Calculated properties

Within DFT-r2SCAN, Na4MoO2N2 [P-1] is found to have an electron density of states mass of 1.0 m_e, an effective density of conduction states at 300 K of 2.5e+19 per cm³, a distance to the next conduction band of 0.38 eV, a hole mass of 6.5 m_e, a hole density of states mass of 10 m_e and an effective density of valence states at 300 K of 8.3e+20 per cm³.
tetragonal Zr5CrSb2 [I4/mcm, No. 140] was studied in DFT-r2SCAN (remark: With all its spins parallel, the crystal lies 79 meV per spin above this order in r2SCAN, which is far less than in the model. So its spins don't follow the model, and none of these values can be relied on), where its slowest magnon speed equals 27 km/s.
Within DFT-r2SCAN, monoclinic Na2CeCu2S4 [C2/m, No. 12] is found to have an electrons per atom (filled shells, Ce 5d) of 2.3, an electrons per atom (filled shells, Ce 4f) of 1.0, a band centre from the valence band top (filled shells, Ce 4f) of -1.34 eV, an electrons per atom (filled shells, Cu 3d) of 9.7, a band centre from the valence band top (filled shells, Cu 3d) of -2.20 eV and an electrons per atom (filled shells, S 3p) of 4.8.
ZrMn2Si2 [I4/mmm] was studied in DFT-r2SCAN, where its interband ε2 (3 eV) equals 12 and its interband ε2 (5 eV) equals 11.
Within DFT-r2SCAN, orthorhombic Y3Sc3In2 [Pmmm, No. 47] is found to have a states at the Fermi level of 0.78 per eV per atom.
Within DFT-r2SCAN, Y2Ga2Al [Immm] is found to have an electrons per atom (filled shells, Y 4d) of 2.0, a band centre from the Fermi level (filled shells, Y 4d) of -1.69 eV, an electrons per atom (filled shells, Ga 4s) of 1.1, a band centre from the Fermi level (filled shells, Ga 4s) of -6.54 eV, an electrons per atom (filled shells, Ga 4p) of 2.4 and a band centre from the Fermi level (filled shells, Ga 4p) of -2.41 eV.
Within r2SCAN+rVV10 shifted to the HSE06 gap, monoclinic Cs3Ce2YS6 [C2/m, No. 12] is found to have an onset of direct absorption at 1 per μm of 2.94 eV, a computed onset above band gap of 0.15 eV, an onset of direct absorption at 10 per μm of 5.25 eV, a direct absorption at 589 nm of 0.00 per μm and an efficiency of an ideal solar cell 0.5 μm thick by direct absorption of 4.6 %.
monoclinic La2AuGe2 [C2/m, No. 12] was studied in DFT-r2SCAN, where its states at the Fermi level per eV per atom of its element (La 5d) equals 0.54, its states at the Fermi level per eV per atom of its element (La 4f) equals 0.055, its states at the Fermi level per eV per atom of its element (Au 5d) equals 0.058, its states at the Fermi level per eV per atom of its element (Ge 4s) equals 0.018 and its states at the Fermi level per eV per atom of its element (Ge 4p) equals 0.15.
Within DFT-r2SCAN, orthorhombic ScRhZn [Cmcm, No. 63] (remark: metallic, and in good metals electrons carry most of the heat) is found to have a bulk over shear modulus of 2.77, a longitudinal sound speed of 5.12 km/s, a transverse sound speed of 2.53 km/s, a mean sound speed of 2.84 km/s, a Debye temperature of 332 K and a minimum lattice thermal conductivity of 0.87 W/(m K).
Within DFT-r2SCAN, tetragonal Ca2NiIr3Sb4 [P-4m2, No. 115] is found to have an interband ε2 (0.5 eV) of 60, an interband ε2 (0.75 eV) of 49, an interband ε2 (1 eV) of 29, an interband ε2 (1.25 eV) of 26, an interband ε2 (1.5 eV) of 17 and an interband ε2 (2 eV) of 9.9.
Within DFT-r2SCAN, Y2RhAs [Amm2] is found to have a formation energy of -1.24 eV per atom.
tetragonal Pd6Zn2As [P42/mnm, No. 136] was studied in DFT-r2SCAN, where its states at the Fermi level equals 0.38 per eV per atom.
Within r2SCAN+rVV10, SrCeAsP [R3m] is found to have a formation energy of -1.51 eV per atom.
trigonal KMoTeO6 [P-31c, No. 163] was studied in DFT-r2SCAN, where its hole mass (in the ab plane) equals 1.5 m_e.
Within DFT-r2SCAN, rhombohedral Ca2IrAl3 [R-3m, No. 166] is found to have a resistivity times mean free path along worst axis of 17.3 ×10⁻¹⁶ Ω m².
Within DFT-r2SCAN, rhombohedral CaLa2Cu9 [R-3m, No. 166] is found to have a formation energy of -0.10 eV per atom.
Within DFT-r2SCAN, monoclinic EuV2O6 [C2/m, No. 12] is found to have an elastic constant (C46) of 22.8 GPa.
The Mössbauer signal from 193Ir nuclei in tetragonal ZrIr5P [P4/mmm, No. 123] was studied in DFT-r2SCAN, where its mean isomer shift against Ir metal equals 0.04 mm/s.
Within r2SCAN+U, monoclinic Tl3FeF6 [P21/c, No. 14] is found to have a volume of 18.1 Å³ per atom.
Within DFT-r2SCAN, Mg4Rh2PtAu [R-3m] is found to have a shear modulus of 66.5 GPa, a Young's modulus of 169 GPa, a Poisson ratio of 0.27, a density of 9.42 g/cm³, a hydrostatic bulk modulus of 125 GPa and a universal anisotropy index of 0.37.
Sr2Au4Ga3Sb [P-4m2] was studied in DFT-r2SCAN, where its nearest neighbours (Au–Ga) equals 2.53 Å, its nearest neighbours (Au–Sb) equals 2.79 Å and its nearest neighbours (Sr–Au) equals 3.45 Å.
monoclinic C22H18Cl4O4 [C2/m, No. 12] was studied in r2SCAN+rVV10 shifted to the HSE06 gap, where its electronic permittivity equals 6.64, its birefringence at long wavelengths equals 1.270, its birefringence at 589 nm equals 2.881, its onset of direct absorption at 1 per μm equals 0.72 eV, its computed onset above band gap equals 0.01 eV and its onset of direct absorption at 10 per μm equals 0.72 eV.
cubic Ca4Rh3H12 [Im-3m, No. 229] was studied in DFT-r2SCAN, where its wavelength (dip in reflectance) equals 480 nm and its reflectance (dip in reflectance) equals 1 %.
trigonal BaPdCr2O8 [P-3, No. 147] was studied in DFT-r2SCAN, where its elastic constant (C11) equals 51.7 GPa, its elastic constant (C12) equals 1.3 GPa, its elastic constant (C13) equals 25.4 GPa, its elastic constant (C33) equals 72.1 GPa, its elastic constant (C44) equals 36.6 GPa and its elastic constant (C14) equals 6.2 GPa.
Within DFT-r2SCAN, Pd5ZnSe [P4/mmm] is found to have a nearest neighbours (Pd–Se) of 2.55 Å, a nearest neighbours (Pd–Pd) of 2.74 Å and a nearest neighbours (Pd–Zn) of 2.74 Å.
Within DFT-r2SCAN, Nd3MnGaS7 [P63] is found to have a bulk over shear modulus of 1.92, a longitudinal sound speed of 4.62 km/s, a transverse sound speed of 2.56 km/s, a mean sound speed of 2.86 km/s, a Debye temperature of 302 K and a minimum lattice thermal conductivity of 0.69 W/(m K).
tetragonal La2Ir3PtSb4 [P-4m2, No. 115] was studied in DFT-r2SCAN, where its states at the Fermi level per eV per atom of its element (La 5d) equals 0.72, its states at the Fermi level per eV per atom of its element (La 4f) equals 0.13, its states at the Fermi level per eV per atom of its element (Ir 5d) equals 0.59, its states at the Fermi level per eV per atom of its element (Pt 5d) equals 0.41, its states at the Fermi level per eV per atom of its element (Sb 5s) equals 0.051 and its states at the Fermi level per eV per atom of its element (Sb 5p) equals 0.31.
orthorhombic Sc5Ge2Te2 [Cmce, No. 64] was studied in DFT-r2SCAN, where its magnetic moment equals 0.23 μB per atom.
CaRuVO6 [P-31c] was studied in r2SCAN shifted to the HSE06 gap, where its refractive index at 589 nm (across c) equals 2.95 and its refractive index at 589 nm (along c) equals 2.38.
orthorhombic Zr3BSe2 [Fddd, No. 70] was studied in DFT-r2SCAN, where its volume equals 18.7 Å³ per atom.
SrRh6Bi4 [P-6m2] was studied in DFT-r2SCAN, where its volume equals 20.0 Å³ per atom.
triclinic NiGa(BO3)2 [P-1, No. 2] was studied in r2SCAN+U, where its bulk modulus equals 180 GPa.